compound & symmetry & functional & relative energy vs. the wurtzite polymorph [meV/atom] \\
\hline
aluminium nitride (AlN) & #187 & WC & 765.1 \\
indium mononitride (InN) & #187 & GFN1-xTB (tight binding) & 385.5 \\
zinc-blende gallium mononitride & #216 & Stillinger-Weber (force field) & 0.00 \\
zinc monoxide (ZnO) & #216 & AM05 & 6.93 \\